gaseous TiF4(SMe2), name: (dimethyl sulfide)tetrafluorotitanium by PBE0-D3(BJ)//ωB97X-D3(BJ) (remark: not checked against measurements) → VIE 9.92 eV, adiabatic ionisation potential (AIP) for forming the cation as weakly bound fragments 8.75 eV, vertical electron affinity 0.47 eV, adiabatic electron affinity (AEA) 1.26 eV, E(neutral) − E(anion) at the anion's equilibrium geometry 2.10 eV
gaseous SiMe(vinyl), name: methyl(vinyl)silicon by r²SCAN-D4//ωB97X-D3(BJ) (remark: not checked against measurements) → VIE 7.91 eV, ionization energy (adiabatic) 7.43 eV, vertical electron affinity 0.80 eV, adiabatic electron affinity (AEA) 1.01 eV, E(neutral) − E(anion) at the anion's equilibrium geometry 1.12 eV
gaseous MoCl2(NH2), name: amidodichloromolybdenum by B2GP-PLYP-D3(BJ)//ωB97X-D3(BJ) (remark: not checked against measurements) → VIE 8.48 eV, ionization energy (adiabatic) 8.20 eV, vertical electron affinity 1.04 eV, adiabatic electron affinity (AEA) 1.45 eV, E(neutral) − E(anion) at the anion's equilibrium geometry 2.68 eV
gaseous AlCl(PH3), name: chloro(phosphine)aluminium by CCSD(T)//ωB97X-D3(BJ) (remark: not checked against measurements) → VIE 8.47 eV, ionization energy (adiabatic) 7.61 eV, adiabatic electron affinity (AEA) 0.19 eV, E(neutral) − E(anion) at the anion's equilibrium geometry 0.55 eV
gaseous CF3CH2CF3, name: 1,1,1,3,3,3-hexafluoropropane by ωB97M-V//ωB97X-D3(BJ) (remark: unsure, as CCSD(T) disagrees) → VIE 13.80 eV
gaseous Mg(OEt), name: ethoxomagnesium by r²SCAN-D4//ωB97X-D3(BJ) (remark: not checked against measurements) → VIE 7.48 eV, ionization energy (adiabatic) 7.34 eV, vertical electron affinity 1.00 eV, adiabatic electron affinity (AEA) 1.10 eV, E(neutral) − E(anion) at the anion's equilibrium geometry 1.14 eV
gaseous TiCl3(OSiH3), name: trichloro(siloxo)titanium by PBE0-D3(BJ)//ωB97X-D3(BJ) (remark: not checked against measurements) → VIE 10.98 eV, vertical electron affinity 1.72 eV, adiabatic electron affinity (AEA) 2.40 eV, E(neutral) − E(anion) at the anion's equilibrium geometry 3.05 eV
gaseous AlH(OSiMe3), name: hydrido(trimethylsiloxo)aluminium by B2GP-PLYP-D3(BJ)//ωB97X-D3(BJ) (remark: not checked against measurements) → VIE 7.57 eV, adiabatic ionization energy (rearranged cation) 6.49 eV, vertical electron affinity 0.68 eV, adiabatic electron affinity (AEA) 1.10 eV, E(neutral) − E(anion) at the anion's equilibrium geometry 1.56 eV